Computed values

We ran r2SCAN with HSE06 band edges on a crystalline NiPt gate on HfO2, with 7 interfacial O atoms per nm² (remark: a learned potential made the glass; doubtful) and found that its p-SBH is 1.942 eV.
We ran r2SCAN with HSE06 band edges on a Tc3Mo gate on SiO2 (remark: a learned potential made the glass; doubtful) and found that its p-SBH is 4.947 eV.
When SbSr on amorphous Al2O3 is calculated with r2SCAN with HSE06 band edges (remark: a learned potential made the glass; doubtful), the p-SBH is 4.842 eV.
When a crystalline HfNb gate on Al2O3 is calculated with r2SCAN with HSE06 band edges (remark: a learned potential made the glass; doubtful), the p-SBH is 4.976 eV.